## SrSbAsO6 [P312]
HSEsol results
energy at which optical absorption first reaches 10 per micrometre: 5.842 eV
optical reflectivity at a wavelength of 589 nm: 8.007 %
refractive index n (λ = 589 nm): 1.789
extinction coefficient κ (λ = 589 nm): 0.000
refractive index n (λ = 193 nm): 2.146
extinction coefficient κ (λ = 193 nm): 0.322

## Sr2CuSb2O8 [C2/m], on the lattice of Sr2CuP2O8
PBEsol results
energy at which optical absorption first reaches 10 per micrometre: 2.760 eV
optical reflectivity at a wavelength of 589 nm: 17.36 %
refractive index n (λ = 589 nm): 2.417
extinction coefficient κ (λ = 589 nm): 0.146
refractive index n (λ = 193 nm): 2.154
extinction coefficient κ (λ = 193 nm): 0.751